First-principles data

formula; symmetry; method; remark; result
luzonite-type In3GaAs4; P-43m; DFT (LDA); "doubtful; without LO-TO splitting"; highest Γ-point phonon frequency 230 cm^-1
MgCdZnO3; P3m1, No. 156; DFT (PBE); doubtful: it includes the strain energy of another functional's geometry; formation energy -1.6 eV atom⁻¹
Cu2AlGaO4; P-3m1, No. 164; MACE-MPA-0 (machine-learned potential); without LO-TO splitting; highest Γ-point phonon frequency 724 cm^-1
Ca2GeO4; P2_1/c, No. 14; DFT (PBEsol); -; K0 74 GPa